First-principles data

## bare Pt(111), ordered monolayer of the sulfonic acid C18H38O3S (R-SO3H → RSO3* + ½ H2, R = octadecyl), 3.75 molecules per nm², 1 per cell
rev-vdW-DF2 results
remark: this kind of calculation missed its lab check; such changes were mostly too negative
work function change upon coating: -0.25 eV

## clean ruthenium (0001) surface, ordered monolayer of the sulfonic acid C6H6O3S (R-SO3H → RSO3* + ½ H2, R = phenyl), 3.17 × 10¹⁴ molecules/cm², 1 per cell
rev-vdW-DF2 results
remark: this kind of calculation missed its lab check; such changes were mostly too negative
work function change upon coating: -2.70 eV

## bare tetragonal SrTiO3(001), TiO2-ended, ordered monolayer of the alcohol C10H5F17O (R-OH → RO* + H*, R = 1H,1H,2H,2H-perfluorodecyl, H* on a surface anion), 3.3 × 10¹⁴ molecules/cm², 1 per cell
rev-vdW-DF2 results
remark: this kind of calculation missed its lab check; such changes were mostly too negative
work function shift relative to the uncoated surface, from the vacuum potential step in the absence of band bending: 0.47 eV

## clean (10-10) facet of GaN, ordered monolayer of the phosphonic acid C10H6F17O3P (R-PO(OH)2 → RPO3H* + H*, R = 1H,1H,2H,2H-perfluorodecyl, H* on a surface anion), 3.04 × 10¹⁴ molecules/cm², 1 per cell
rev-vdW-DF2 results
remark: this kind of calculation missed its lab check; such changes were mostly too negative; protons moved, so the layer isn't quite the equation's product
work function shift relative to the uncoated surface, from the vacuum potential step in the absence of band bending: 2.31 eV

## bare Ni(111), ordered monolayer of the thiol C12H23F3S (R-SH → RS* + ½ H2, R = 12,12,12-trifluorododecyl), 3.85 molecules per nm², 1 per cell
r2SCAN+rVV10 on rev-vdW-DF2 geometries results
remark: this kind of calculation missed its lab check; such changes were mostly too negative
work function change upon coating: 0.11 eV

## clean iridium (111) surface, ordered monolayer of the carboxylic acid C13H26O2 (R-COOH → RCOO* + ½ H2, R = dodecyl), 3.93 × 10¹⁴ molecules/cm², 1 per cell
r2SCAN+rVV10 on rev-vdW-DF2 geometries results
remark: this kind of calculation missed its lab check; such changes were mostly too negative
work function change upon coating: -1.97 eV

## clean tantalum (110) surface, ordered monolayer of the alcohol C10H5F17O (R-OH → RO* + ½ H2, R = 1H,1H,2H,2H-perfluorodecyl), 3.72 × 10¹⁴ molecules/cm², 2 per cell
rev-vdW-DF2 results
remark: this kind of calculation missed its lab check; such changes were mostly too negative
work function change upon coating: -0.11 eV

## clean titanium (0001) surface, ordered monolayer of the amine C10H6F17N (R-NH2 → RNH2*, R = 1H,1H,2H,2H-perfluorodecyl), 3.37 × 10¹⁴ molecules/cm², 1 per cell
optB88-vdW on rev-vdW-DF2 geometries results
remark: this kind of calculation missed its lab check; r2SCAN+rVV10's magnetism here may be an artefact; such changes were mostly too negative; noisy by about 0.05 eV; without spin, though the layer may be magnetic
work function change upon coating: -1.25 eV

## clean silver (111) surface, ordered monolayer of the phosphonic acid C12H24F3O3P (R-PO(OH)2 → RPO3H* + ½ H2, R = 12,12,12-trifluorododecyl), 3.47 × 10¹⁴ molecules/cm², 1 per cell
optB88-vdW on rev-vdW-DF2 geometries results
remark: this kind of calculation missed its lab check; such changes were mostly too negative; noisy by about 0.05 eV
work function change upon coating: 0.69 eV

## 4H-SiC(0001), with one OH on each top Si atom, ordered monolayer of the silanetriol C11H27NO3Si (O-H* + R-Si(OH)3 → O-Si(OH)2R* + H2O, R = 11-aminoundecyl), 4.88 molecules per nm², 2 per cell
optB88-vdW on rev-vdW-DF2 geometries results
remark: this kind of calculation missed its lab check; on the hexagonally stacked one of this polytype's two terraces; such changes were mostly too negative; the silanes aren't cross-linked; the uncoated slab has two close forms, which differ in work function
work function shift relative to the uncoated surface, from the vacuum potential step in the absence of band bending: 0.43 eV

## clean aluminum (111) surface, ordered monolayer of the thiol C12H23F3S (R-SH → RS* + ½ H2, R = 12,12,12-trifluorododecyl), 3.63 × 10¹⁴ molecules/cm², 1 per cell
optB88-vdW on rev-vdW-DF2 geometries results
remark: this kind of calculation missed its lab check; such changes were mostly too negative; noisy by about 0.05 eV; a thicker slab binds a little more weakly
work function change upon coating: 0.26 eV

## clean tungsten (110) surface, ordered monolayer of the alcohol C10H5F17O (R-OH → RO* + ½ H2, R = 1H,1H,2H,2H-perfluorodecyl), 3.54 × 10¹⁴ molecules/cm², 1 per cell
rev-vdW-DF2 results
remark: this kind of calculation missed its lab check; such changes were mostly too negative
work function change upon coating: -0.05 eV

## clean gold (111) surface, ordered monolayer of the carboxylic acid C3H6O2 (R-COOH → RCOO* + ½ H2, R = ethyl), 3.92 × 10¹⁴ molecules/cm², 2 per cell
rev-vdW-DF2 results
remark: this kind of calculation missed its lab check; such changes were mostly too negative; without the herringbone reconstruction
work function change upon coating: -0.88 eV

## pristine (110) surface of rutile TiO2, ordered monolayer of the carboxylic acid C7H6O2 (R-COOH → RCOO* + H*, R = phenyl, H* on a surface anion), 5.23 × 10¹⁴ molecules/cm², 2 per cell
BEEF-vdW on rev-vdW-DF2 geometries results
remark: this kind of calculation missed its lab check; sensitive to the slab's thickness; such changes were mostly too negative; not every molecule is bonded to the surface; protons moved, so the layer isn't quite the equation's product
work function shift relative to the uncoated surface, from the vacuum potential step in the absence of band bending: -2.39 eV

## clean hexagonal La2O3(0001), ordered monolayer of the amine C6H7N (R-NH2 → RNH2*, R = phenyl), 4.99 × 10¹⁴ molecules/cm², 2 per cell
r2SCAN+rVV10 on rev-vdW-DF2 geometries results
remark: this kind of calculation missed its lab check; such changes were mostly too negative
work function shift relative to the uncoated surface, from the vacuum potential step in the absence of band bending: -0.34 eV

## bare Mo(110), ordered monolayer of the carboxylic acid C8H8O2 (R-COOH → RCOO* + ½ H2, R = benzyl), 4.77 molecules per nm², 2 per cell
optB88-vdW on rev-vdW-DF2 geometries results
remark: this kind of calculation missed its lab check; such changes were mostly too negative; noisy by about 0.05 eV; a carboxylate has bent over, and binds through its carbon too
work function change upon coating: -0.65 eV

## clean copper (110) surface, ordered monolayer of the phosphonic acid C4H11O3P (R-PO(OH)2 → RPO3H* + ½ H2, R = butyl), 4.46 × 10¹⁴ molecules/cm², 2 per cell
r2SCAN+rVV10 on rev-vdW-DF2 geometries results
remark: this kind of calculation missed its lab check; such changes were mostly too negative; a thicker slab binds a little more weakly
work function change upon coating: -0.47 eV

## pristine (110) surface of rutile SnO2, ordered monolayer of the phosphonic acid C11H26NO3P (R-PO(OH)2 → RPO3H* + H*, R = 11-aminoundecyl, H* on a surface anion), 3.11 × 10¹⁴ molecules/cm², 2 per cell
r2SCAN+rVV10 on rev-vdW-DF2 geometries results
remark: this kind of calculation missed its lab check; sensitive to the slab's thickness; such changes were mostly too negative; a proton has passed between the heads, so the equation gives their average form
work function shift relative to the uncoated surface, from the vacuum potential step in the absence of band bending: -1.40 eV

## clean rhenium (0001) surface, ordered monolayer of the amine C4H11N (R-NH2 → RNH2*, R = butyl), 3.81 × 10¹⁴ molecules/cm², 1 per cell
rev-vdW-DF2 results
remark: this kind of calculation missed its lab check; such changes were mostly too negative
work function change upon coating: -2.68 eV

## bare TiN(100), ordered monolayer of the thiol C6HF5S (R-SH → RS* + ½ H2, R = pentafluorophenyl), 3.74 molecules per nm², 2 per cell
optB88-vdW on rev-vdW-DF2 geometries results
remark: this kind of calculation missed its lab check; such changes were mostly too negative; noisy by about 0.05 eV
work function change upon coating: 2.68 eV

## clean (10-10) facet of AlN, ordered monolayer of the thiol C6HF5S (R-SH → RS* + H*, R = pentafluorophenyl, H* on a surface anion), 4.32 × 10¹⁴ molecules/cm², 2 per cell
rev-vdW-DF2 results
remark: this kind of calculation missed its lab check; such changes were mostly too negative
work function shift relative to the uncoated surface, from the vacuum potential step in the absence of band bending: 1.02 eV

## H–Si(111) (one H on each surface Si), ordered monolayer of the alkene C13H24 (Si-H* + R-CH=CH2 → Si-CH2CH2R*, R = undec-10-enyl), 3.91 × 10¹⁴ molecules/cm², 2 per cell
BEEF-vdW on rev-vdW-DF2 geometries results
remark: this kind of calculation missed its lab check; such changes were mostly too negative
work function shift relative to the uncoated surface, from the vacuum potential step in the absence of band bending: -0.50 eV

## bare (001) surface of the monoclinic polymorph of WO3, ordered monolayer of the phosphonic acid C6H2F5O3P (R-PO(OH)2 → RPO3H* + H*, R = pentafluorophenyl, H* on a surface anion), 3.69 × 10¹⁴ molecules/cm², 2 per cell
rev-vdW-DF2 results
remark: this kind of calculation missed its lab check; such changes were mostly too negative; protons moved, so the layer isn't quite the equation's product
work function shift relative to the uncoated surface, from the vacuum potential step in the absence of band bending: -0.56 eV